First-principles data

crystal  symmetry  case  functional  remark  theoretical E_gap [eV]
Rb₂LuAgI₆  Fm3̄m  -  PBE0@PBE  -  3.95
Ga₅AlN₄P₂  Cm  (001)-plane biaxial strain: +1%  LDA  -  0.00
PbGeSiO₆  P2  -  r2SCAN  -  1.91
Cr7MoN8  Cm  -  LAK  doubtful  0.00
HfMoSe4  P-3m1  +1.5% biaxial strain in the (0001) plane, other dimensions held  PBE+D3(BJ)  -  0.00
MgAg₆  I4/mmm  uniaxial strain ε = -1% along [100]  vdW-DF-cx  -  0.00
tin monoxide (SnO)  -  nanosheet  HSE06@PBE  -  3.40
SbNiS₃  C2/m  external pressure of 1.5 GPa  LDA  -  0.00